DFT results

Task: estimate the SevenNet-l3i5 (machine-learned potential) result for Cu5Ti [Cmmm] (on the lattice of TiPt5) (remark: without LO-TO splitting).
Answer: top zone-centre optical mode 142 1/cm

Task: estimate the r2SCAN result for Ca2SnTe3 [Immm] (+2% uniaxial strain along [010]).
Answer: strain-induced change in total energy 3.709 meV atom⁻¹ and uniaxial stress (+ tensile, − compressive) 1.744 GPa

Q: What does r2SCAN+SOC give for AgLi3Y2Ba2 [I4mm]?
A: The formation energy is 0.0 eV per atom.

Q: What does SevenNet-0 (machine-learned potential) give for VTiC2 [R3m]?
A: The formation energy is -0.6 eV per atom.

Task: estimate the HSE06 result for Pb4S3Te [C2/m].
Answer: calculated band gap 1.0 eV

Q: What does N12 give for AuLaO2 [R-3m] (+1.5% biaxial strain in the (0001) plane)?
A: The volume per atom is 19 A^3/atom.

Q: What does PET-MAD-S 1.6 (machine-learned potential) give for In3AlN4 [P-43m] (+1% biaxial strain in the (001) plane)?
A: The strain-induced change in total energy is 1.537 meV atom⁻¹ and the mean biaxial stress (tension positive) is 1.707 GPa.

Q: What does PBEsol give for PdTiSi2 [Pmn21]?
A: The ρ(300 K) is 92 μΩ cm.

Q: What does r2SCAN give for Au2RhLu [P4/mmm]?
A: The formation energy is -0.8 eV per atom.

Task: estimate the vdW-DF3-opt1 result for AuPtMg2Sb2 [P-4m2].
Answer: calculated band gap 0.0 eV

Q: What does PET-MAD-S 1.6 (machine-learned potential) give for ZnTiN2 [I-42d]?
A: The formation energy is -1.1 eV per atom.

Q: What does RS-DDH give for SrBaB2Se5 [P1]?
A: The calculated minimum vertical band gap is 3.551 eV.

Task: estimate the PET-OMat-S (machine-learned potential) result for Al4HgSb4S [R3m].
Answer: lowest ω_opt(Γ) (< 0 if imaginary) 22.03 1/cm

Task: estimate the PBEsol result for Ni4PtMn3Fe [Imm2] (remark: not the ground state).
Answer: density of electronic states g(E) within roughly 0.4 eV on either side of the Fermi level 1.266 states/eV per atom, electron spin polarization in an energy window around E_F 15.54 %, Voigt–Reuss–Hill shear modulus 83.86 GPa, VRH Young's modulus 213.8 GPa, maximum zone-centre vibrational frequency of the computational cell 285.1 1/cm and maximum local spin moment 3.124 μ_B

Q: What does HSE03 give for Ga2Te3 [Imm2]?
A: The calculated minimum vertical band gap is 0.969 eV.

Q: What does HSE06 give for Mo3STe5 [P3m1]?
A: The calculated band gap is 0.0 eV.